Simulation summary

Fe5Pt4Ni (space group P4/mmm, no. 123), uniaxial strain ε = +1.5% along [001] / DFT-PBEsol / net magnetic moment: 1.6 μB/atom
KInTe (space group Cmcm, no. 63) / DFT-PBEsol / bulk modulus: 21 GPa
Mo2In2C (space group P63/mmc, no. 194), (0001)-plane biaxial strain: -1% / DFT-r2SCAN / calculated band gap: 0.0 eV
In3GaP4 (space group R-3m, no. 166) / TASK (remark: doubtful) / density of states within about 0.2 eV of the Fermi level: 0.435 states/eV per atom
CaMn2P2 (space group I4/mmm, no. 139), (001)-plane biaxial strain: -1% / TM / net magnetic moment: 0.5 μB/atom
Ag3CuCl8 (space group R-3m, no. 166) / DFT-r2SCAN / density: 4.359 g/cm³ / mean distance to the nearest neighbour: 2.434 Å / lattice constant a: 8.897 Å / lattice constant c: 11.18 Å / mean distance from the Cl site to its first shell of neighbours: 2.483 Å
Mn5Co6Si (space group Immm, no. 71), (001)-plane biaxial strain: +3% / DFT-PBEsol / longest distance from Si to its first shell of neighbours: 2.487 Å / strain normal to the (001) plane: -2.069 %
TiO (space group F-43m) / DFT-r2SCAN / net magnetic moment: 0.2 μB/atom
Na2CuBr4 (space group Cmmm, no. 65) / DFT-HSE06 / net magnetic moment: 0.1 μB/atom
NbMo (space group Pm-3m) / HSE12s / volume: 16 Å³/atom
VTi4S6Se4 (space group P3m1, no. 156), in the VSn4S6Se4 lattice / rVV10 / density of states within about 0.4 eV of the Fermi level: 0.677 states/eV per atom / spin polarisation near the Fermi level: 25.25 % / largest spin moment on one atom: 1.356 μB
ScPb2TaO6 (space group P4/mbm, no. 127), uniaxial strain ε = -3% along [100] / SevenNet-0 (machine-learned potential) / energy relative to the unstrained cell: 7.126 meV/atom / uniaxial stress, positive in tension: -5.553 GPa
In3BN2P2 (space group P3m1, no. 156) / SevenNet-l3i5 (machine-learned potential) / formation energy: 0.1 eV/atom
Ti3HfC3 (space group Cmcm, no. 63) / DFT-r2SCAN / density of states within about 0.4 eV of the Fermi level: 0.383 states/eV per atom / shear modulus (Hill average): 141.1 GPa / Young's modulus (Hill average): 345.7 GPa / Poisson's ratio (Hill average): 0.225 / longitudinal speed of sound in a polycrystal: 7.531 km/s / transverse speed of sound in a polycrystal: 4.486 km/s
C10H8ClN3 (space group P-1) / mBEEF / mean electron effective mass: 4.61 m_e
Ni4CuAl3 (space group Pmmm, no. 47) / DFT-PBEsol (remark: doubtful: it relaxed to a cell whose proportions differ from the given one's by over 8%; without LO-TO splitting) / highest zone-center phonon frequency: 374 cm-1